{"formula": "In₂SeS", "sg": "P4/mmm", "case": "(3,3) superlattice", "xc": "HSE06", "formation energy per atom [eV per atom]": -0.43}
{"formula": "Na₂Sr₂ZnHgBi₂", "sg": "P4̄m2", "case": "(1,1) superlattice", "xc": "PBEsol", "formation energy per atom [eV per atom]": -0.51}
{"formula": "HfNbS₂Te₂", "sg": "P3m1", "xc": "LAK", "remark": "doubtful: it includes the strain energy of another functional's geometry", "formation energy per atom [eV per atom]": -1.02}
{"formula": "Li₄CaPbP₂H₂", "sg": "C2/m", "case": "(2,2) superlattice", "xc": "HSE06", "remark": "doubtful: it includes the strain energy of another functional's geometry", "formation energy per atom [eV per atom]": -0.53}